An O atom (bonded to 2 In and 1 Ga; 3.08 Å from the defect) at interstitial H (charge +1; as a hydroxyl; nearest metals Ga at 2.3 Å, Ga at 2.4 Å, In at 2.6 Å, Ga at 3.0 Å and Ga at 3.0 Å) in melt-quenched amorphous InGaZnO4 (quench rate 3 K/ps) was studied in DFT (r2SCAN) (remark: not checked against measurements; a learned potential made the glass; without the cell's charged background, about 0.2 eV higher per unit of positive charge; with the core hole its sign may differ), where its initial-state O 1s core-level binding energy shift relative to the O average in the defect-free film equals -0.11 eV and its O 1s binding energy shift in the initial-state approximation, relative to the same atom without the defect equals 0.46 eV.